Simulation summary

gaseous AsH2Br (name: bromoarsine) was studied in ωB97X-D3(BJ), where its net Hirshfeld charge on the As atom equals 0.16 e, its Hirshfeld partial charge on each hydrogen atom equals -0.01 e and its net Hirshfeld charge on the Br atom equals -0.14 e.

gaseous AsH2Et (name: ethylarsine) was studied in ωB97X-D3(BJ), where its net Hirshfeld charge on the As atom equals 0.09 e, its stockholder (Hirshfeld) charge on each H atom attached solely to the central As equals -0.02 e and its ethyl ligand charge (Hirshfeld) equals -0.05 e.

gaseous AsCl2(NHtBu)⁻ (doublet, anion of: (tert-butylamino)dichloroarsine) was studied in ωB97X-D3(BJ), where its net Hirshfeld charge on the As atom equals 0.15 e, its lowest Cl Hirshfeld atomic charge equals -0.52 e, its maximum Hirshfeld partial charge among the Cl atoms equals -0.38 e, its Hirshfeld charge on the tert-butylamido ligand equals -0.25 e, its unpaired spin population on arsenic from Hirshfeld analysis equals 0.75 and its lowest spin population on an individual chlorine atom from Hirshfeld analysis equals 0.04.

gaseous AsH(SiH3)⁻ (singlet, anion of: hydrido(silyl)arsenic) was studied in ωB97X-D3(BJ), where its net Hirshfeld charge on the As atom equals -0.58 e, its q_Hirshfeld(terminal H on central As) equals -0.08 e and its Hirshfeld charge on SiH3 equals -0.34 e.

Within ωB97X-D3(BJ), gaseous AsH2(NMe2)⁺ (doublet, cation of: (dimethylamino)arsine) is found to have a net Hirshfeld charge on the As atom of 0.41 e, a stockholder (Hirshfeld) charge on each H atom attached solely to the central As of 0.04 e, a Hirshfeld charge of the dimethylamido group of 0.51 e, an unpaired spin population on arsenic from Hirshfeld analysis of 0.14, a Hirshfeld spin population ρ_spin of each single-atom H substituent on the central As of 0.03 and a Hirshfeld spin pop. on NMe2 of 0.79.

gaseous AsH2(tBu) (name: (tert-butyl)arsine) was studied in ωB97X-D3(BJ), where its net Hirshfeld charge on the As atom equals 0.08 e, its stockholder (Hirshfeld) charge on each H atom attached solely to the central As equals -0.03 e and its total Hirshfeld charge of the C(CH₃)₃ moiety equals -0.03 e.

gaseous As(tBu)⁻ (doublet, anion of: (tert-butyl)arsenic) was studied in ωB97X-D3(BJ), where its net Hirshfeld charge on the As atom equals -0.59 e, its total Hirshfeld charge of the C(CH₃)₃ moiety equals -0.41 e, its unpaired spin population on arsenic from Hirshfeld analysis equals 0.89 and its Hirshfeld spin population on the tert-butyl ligand equals 0.11.

Within ωB97X-D3(BJ), gaseous As(NH2)⁺ (doublet, cation of: amidoarsenic) is found to have a net Hirshfeld charge on the As atom of 0.73 e, a sum of Hirshfeld atomic charges in the amido ligand of 0.27 e, an unpaired spin population on arsenic from Hirshfeld analysis of 0.95 and a Hirshfeld spin population on the NH2 ligand of 0.05.

Within ωB97X-D3(BJ), gaseous AsH2(CF3)⁻ (doublet, anion of: (trifluoromethyl)arsine) (remark: the ion is at best metastable) is found to have a net Hirshfeld charge on the As atom of -0.30 e, a Hirshfeld partial charge on each hydrogen atom of -0.06 e, a total Hirshfeld charge of the CF₃ fragment of -0.57 e, an unpaired spin population on arsenic from Hirshfeld analysis of 0.63, an integrated spin density on each H atom (Hirshfeld partitioning) of 0.02 and a Hirshfeld spin density on the CF3 group of 0.33.

Within ωB97X-D3(BJ), gaseous AsClBr2 (name: dibromochloroarsine) is found to have a net Hirshfeld charge on the As atom of 0.32 e, a net Hirshfeld charge on the Cl atom of -0.12 e and a Hirshfeld partial charge on each bromine atom of -0.10 e.

Within ωB97X-D3(BJ), gaseous AsBr2⁻ (singlet, anion of: arsenic dibromide) (remark: a ground state's spin is unsure) is found to have a net Hirshfeld charge on the As atom of -0.32 e and a Hirshfeld partial charge on each bromine atom of -0.34 e.

gaseous AsN (name: arsenic mononitride) was studied in ωB97X-D3(BJ), where its net Hirshfeld charge on the As atom equals 0.31 e and its net Hirshfeld charge on the N atom equals -0.31 e.

Within ωB97X-D3(BJ), gaseous AsCl2(SMe)⁺ (doublet, cation of: dichloro(methanethiolato)arsine) is found to have a net Hirshfeld charge on the As atom of 0.46 e, a Hirshfeld partial charge on each chlorine atom of 0.00 e, a Hirshfeld charge on the methanethiolato ligand of 0.54 e, an unpaired spin population on arsenic from Hirshfeld analysis of 0.00, a lowest spin population on an individual chlorine atom from Hirshfeld analysis of 0.00 and a maximum Hirshfeld net spin (α − β) at any one chlorine centre of 0.07.

gaseous As(SH)3⁻ (doublet, anion of: tris(sulfanyl)arsine) was studied in ωB97X-D3(BJ), where its net Hirshfeld charge on the As atom equals 0.01 e, its least positive Hirshfeld charge on one sulfanyl ligand equals -0.46 e, its most positive Hirshfeld charge on one sulfanyl ligand equals -0.16 e, its unpaired spin population on arsenic from Hirshfeld analysis equals 0.73, its lowest Hirshfeld spin population on one sulfanyl ligand equals 0.07 and its highest Hirshfeld spin population on one sulfanyl ligand equals 0.11.

gaseous AsO(OH) (name: hydroxooxoarsenic) was studied in ωB97X-D3(BJ), where its net Hirshfeld charge on the As atom equals 0.51 e, its q_Hirshfeld(terminal O on central As) equals -0.39 e and its Hirshfeld charge on the hydroxyl group equals -0.11 e.

gaseous AsFBr⁺ (singlet, cation of: bromofluoroarsenic) was studied in ωB97X-D3(BJ), where its net Hirshfeld charge on the As atom equals 0.82 e, its net Hirshfeld charge on the F atom equals -0.08 e and its net Hirshfeld charge on the Br atom equals 0.25 e.